Computed values

Compound  Symmetry  System  Method  Remark  Result
the reaction Ir(acac)(CO)2* → Ir(CO)2* + acac* on Al/Ir-terminated IrAl(110)  -  acac: acetylacetonate  r2SCAN+rVV10//rev-vdW-DF2  the same calculation in rev-vdW-DF2 missed its lab check; DFT didn't follow the whole path  transition-state energy relative to the adsorbed reactant 1.06 eV; apparent activation barrier, referenced to the gas-phase reactant -2.09 eV
scandium trialuminide  Pm-3m  Ni_Sc at the (111) APB, one half-crystal displaced by 1/2[1-10] relative to the other  r2SCAN (VASP)  not checked against measurements; the reference site may not be converged; a lower structure may be missing  ΔE_seg (site adjacent to the fault plane, nearest position, negative = segregation favored) -0.562 eV; change in the fault energy per 1% of sites (of the Sc sites, estimated for a dilute random solution) -6.3 mJ/m²
pristine Ru(0001)  -  reaction [C2F3O2]* + HfCl4 → Cl* + [C2F3O2]HfCl3* at a full inhibitor layer of CF3COOH (bound by CF3COOH → C2O2F3* + ½ H2; 6.3 per nm²), lateral cell area 1.57 nm², under 10 Pa of gas  transition-state theory on rev-vdW-DF2//r2SCAN+rVV10  not checked against measurements; a higher saddle may lie on the way; from a constrained structure, not a true saddle; with estimated vibrations  log10 of the site-normalised net rate (s⁻¹) at 150 °C, parallel reactions not considered -25.9; log10 of the site-normalised net rate (s⁻¹) at 250 °C, parallel reactions not considered -21.1; log10 of the site-normalised net rate (s⁻¹) at 350 °C, parallel reactions not considered -17.8
clean Si(001)-(2×1) surface, ε_xx = ε_yy = +3.0%  -  reaction Ge (second layer) + Si (top layer) → Ge (top layer) + Si (second layer) (direct exchange between the top two layers; the two bonded atoms swap places directly, with no adatom or vacancy to help), surface cell area 2.51 nm²  r2SCAN+rVV10  not checked against measurements; a bare dimer is flat rather than buckled in some state; a higher saddle may lie on the way; a structure isn't fully relaxed; on this stretched face a flat dimer may be lower; other bonds change too  activation energy barrier (E_a) 1.74 eV; barrier for the back reaction out of an intermediate 2.08 eV
amorphous InGaZnO4 (cooled at 270 K/ps)  -  O atom (bonded to 4 In; to 3 In without the defect; 2.78 Å from the defect) at an O vacancy holding two H (charge 0; as two H on metals; the missing O was bonded to 1 In, 1 Ga and 2 Zn; nearest metals Ga at 1.8 Å, Zn at 2.0 Å, In at 2.2 Å, Zn at 2.3 Å and In at 3.6 Å)  r2SCAN  not checked against measurements; a learned potential made the glass; with the core hole its sign may differ  O 1s XPS binding energy shift (initial-state approximation) referenced to the mean of all O sites in the defect-free film -0.06 eV; O 1s BE shift (initial state only, same atom, defective minus pristine) 0.05 eV
gaseous SnFI⁻  -  doublet, anion of: fluoroiodotin  ωB97X-D3(BJ)  -  harmonic frequency ω_1 (of 3 modes, lowest first) 106 cm⁻¹; harmonic frequency ω_2 (of 3 modes, lowest first) 168 cm⁻¹; harmonic frequency ω_3 (of 3 modes, lowest first) 487 cm⁻¹
the gas-phase reaction Mg(NEtMe)2 → Mg(NEtMe) + NEtMe  -  -  CCSD(T)//PBE0-D3(BJ)  not checked against measurements  reaction enthalpy for bond cleavage at 298 K 297.8 kJ mol⁻¹
gas-phase ion-pair formation e⁻ + RuCpEt(CO)2 → RuEt(CO)2⁺ + Cp⁻ + e⁻  -  -  B2GP-PLYP-D3(BJ)//ωB97X-D3(BJ)  not checked against measurements  thermodynamic threshold energy at 0 K 9.31 eV
α-Al2O3  R-3c  C on O's site next to N on O's site, charge +1, spin 1, about C1 symmetry, nucleus: Al with 5 O at 1.84 to 2.00 Å and 1 C at 2.14 Å, 2.14 Å from the atom with the most spin  PBEsol on HSE06 geometries  the ground state is unsure; the isotropic part lacks core polarization  ²⁷Al Fermi contact coupling A_iso 60.5 MHz; ²⁷Al anisotropic hyperfine constant b (A∥ = a + 2b) 6.15 MHz
In-Ga-Zn oxide (amorphous, 4:2:3 metal atomic ratio)  -  O atom (bonded to 3 In and 1 Zn; 3.67 Å from the defect) at an O vacancy (charge +2; the missing O was bonded to 1 In, 1 Ga and 1 Zn; nearest metals Zn at 2.0 Å, Ga at 2.5 Å, In at 2.5 Å, Zn at 3.2 Å and Ga at 3.6 Å)  r2SCAN  not checked against measurements; a learned potential made the glass; without the cell's charged background, about 0.2 eV higher per unit of positive charge; with the core hole its sign may differ  O 1s XPS binding energy shift (initial-state approximation) referenced to the mean of all O sites in the defect-free film -0.03 eV; O 1s BE shift (initial state only, same atom, defective minus pristine) 0.46 eV
reaction Al(CH3CH(CH3)O)(C2H5)2* → Al(CH3CH(CH3)O)(C2H5)* + C2H5* on Al-terminated Al3Ti(110)  -  -  optB88-vdW//rev-vdW-DF2  the same calculation in rev-vdW-DF2 missed its lab check; no saddle, as the path falls straight to the products; a reactant or product has no intact minimum  maximum energy along the proposed reaction path, relative to the gas-phase reactant -2.01 eV
gas-phase dissociative ionization e⁻ + Zr(allyl)Cl3 → Zr(allyl)Cl2 + Cl⁺ + 2 e⁻  -  -  PBE0-D3(BJ)//ωB97X-D3(BJ)  not checked against measurements  thermodynamic threshold energy at 0 K 17.33 eV